First-principles data

compound & space group & case & theory & remark & result \\
\hline
clean Si(001)-(2×1) with rebonded SB steps & - & reaction PH3(g) → PH2* + H* (dissociative adsorption) at two neighbouring rebonded atoms at a step's foot (bare Si and bare Si), surface cell area 4.73 nm² & RPBE//r2SCAN+rVV10 & r2SCAN+rVV10 missed its lab check on barriers; other bonds change too; the steps were kept buckled, though a level form with spins is lower in some methods & activation barrier (from the adsorbed state) 0.23 eV; transition-state energy (relative to the separated reactants) -0.56 eV \\
one Ga atom filling a single Si vacancy in the uppermost plane of the Ni/Si-terminated NiSi (111) facet & - & c > a > b cell setting & r2SCAN+rVV10 on rescaled rev-vdW-DF2 geometries & the same calculation in rev-vdW-DF2 missed its lab check on pure metals & substitution energy (Ga taken from gaseous GaH3 minus 3/2 H2, Si returned to solid Si) -1.64 eV; segregation energy (from the like site 4.9 Å deep, negative if this site is favored) -0.31 eV \\
gas-phase dissociation InCl(OiPr) → InCl + OiPr & - & - & ωB97M-V//ωB97X-D3(BJ) & not checked against measurements & bond dissociation energy at 0 K 1.12 eV \\
the reaction TiCp(NH)Cl3* → TiCp(NH)Cl2* + Cl* on N/Ti-terminated TiN(100) & - & - & r2SCAN+rVV10//rev-vdW-DF2 & this method puts whole depositions too far uphill & reaction energy (each species adsorbed separately) 0.15 eV \\
t-phase HfO2 (P42/nmc) with 3.12% Mg (cation-site basis) and 1.56% compensating O vacancies (O-site basis) & - & film constrained in plane to the (111) net of the polar phase, biaxially strained by -2%, own lowest-energy orientation, alloy modeled by one Hf31MgO63 SQS & LDA & the same calculation in r2SCAN+rVV10 missed its lab check; the tetragonal cell is distorted, and is tetragonal only on average; linear only in small fields & mean static permittivity (at fixed strain) 28.7; static permittivity normal to the film (at fixed strain, with its fourfold axis at about 55° to the film's normal) 29.8; lowest principal static permittivity (at fixed strain) 20.5; middle principal static permittivity (at fixed strain) 32.0; highest principal static permittivity (at fixed strain) 33.6 \\
NH3 adsorbed on fluorinated monoclinic HfO2(001), with 7.6 bridging F per nm² & - & coverage 0.95 per nm², intact & RPA+rSE@PBEsol//r2SCAN+rVV10 & not checked against measurements; one of several forms of this termination; the surface is metastable, as it has a lower form & adsorption energy (negative if bound) -1.57 eV \\
the gas-phase dissociation SnClBr2 → SnClBr + Br & - & - & ωB97M-V//ωB97X-D3(BJ) & not checked against measurements & bond dissociation energy at 0 K 1.32 eV \\
LiC6 & P6/mmm & - & RPBE + Boltzmann transport & the same calculation in r2SCAN missed its lab check & phonon-limited resistivity at 673 K (along a) 15.8 μΩ cm; phonon-limited resistivity at 673 K (along c) 149 μΩ cm; phonon-limited resistivity at 673 K (averaged over directions) 22.4 μΩ cm \\
(0001) face of 4H-SiC with a single hydrogen atom on every outermost silicon & - & reaction Si-H* + SiMe3(NMe2) → Si-SiMe3* + HNMe2 (SiMe3(NMe2) = (dimethylamino)trimethylsilane), 0.98 nm² surface unit cell & r2SCAN+rVV10 & this method missed its lab check on barriers; on the hexagonally stacked one of this polytype's two terraces & activation barrier (from the adsorbed state) 2.74 eV; transition-state energy (relative to the separated reactants) 2.33 eV \\
amorphous In-Ga-Zn oxide (In:Ga:Zn = 1:1:2) & - & Ga atom (bonded to 4 O; 3.25 Å from the defect) at an O vacancy (charge 0; the missing O was bonded to 1 Ga and 2 Zn; nearest metals Ga at 1.5 Å, Zn at 1.6 Å, Zn at 1.7 Å, Zn at 3.2 Å and Ga at 3.3 Å) & LAK on r2SCAN geometries & such values missed their lab check; a learned potential made the glass & quadrupole coupling C_Q of ⁷¹Ga 13.3 MHz \\
α-PbO2-type polymorph of TiO2 with 4 substitutional Si (Ti site) per 8 TiO2 units & - & one quasi-random realization, no residual stress & LDA & the same calculation in r2SCAN+rVV10 missed its lab check; these methods wrongly put other TiO2 phases below rutile; the α-PbO2-type cell's phonons weren't tested & energy relative to the rutile phase -6.8 meV per formula unit \\
(01-11) trigonal Al3Ni2 surface & #164 & outer planes as cut: Al/Al/Ni/Al at depths of 0.0/1.1/1.4/1.9 Å, axes: 4.0 × 4.0 × 4.9 Å & r2SCAN+rVV10//rev-vdW-DF2 & not checked against measurements & surface energy (at mid-range chemical potentials) 2.2 J/m² \\
C14 WBe2 & P63/mmc & r2SCAN structure & PBEsol + Boltzmann transport with a constant mean free path & not checked against measurements & transverse orbital magnetoresistance Δρ/ρ (averaged over three axes, with field times mean free path at 100 T nm) 3.0 %; transverse orbital magnetoresistance Δρ/ρ (averaged over three axes, with field times mean free path at 1000 T nm) 76 %; longitudinal orbital magnetoresistance Δρ/ρ (averaged over three axes, with field times mean free path at 100 T nm) 1.5 %; longitudinal orbital magnetoresistance Δρ/ρ (averaged over three axes, with field times mean free path at 1000 T nm) 25 % \\
OSG network (SiCOH) of composition Si27C18O45H54 with 1.5 silicon atoms per CH3 group & - & reaction Si-CH3 + H2 → Si-H + CH4 of one molecule with one Si-CH3 bond, final state, single site selected for low ETS, initially d(Si–C) = 1.83 Å, attacked Si bonded to 3 O + 1 C, leaving C to 3 H + 1 Si at θ = 110°, 111°, 113° from this bond & r2SCAN+rVV10 & the glass is a bond-switching model & Bader charge of the attacked Si 3.12 e; Bader charge of the molecule's attacking H -0.66 e \\
one Li atom on free-standing monolayer 1T-ZrS2 with two S vacancies, one in each face and as close as they can be & - & - & HSE06+rVV10 on r2SCAN+rVV10 geometries & the same calculation in r2SCAN+rVV10 missed its lab check; the empty opening is metastable & energy relative to the free atom (at the transition state for passing through) -1.17 eV; energy relative to an adatom on the pristine sheet (at the transition state for passing through) 1.78 eV \\
gas-phase MoO2Cl2 fragmenting into MoOCl2 and atomic oxygen & - & - & PBE0-D3(BJ)//ωB97X-D3(BJ) & not checked against measurements & bond dissociation energy at 0 K 5.85 eV \\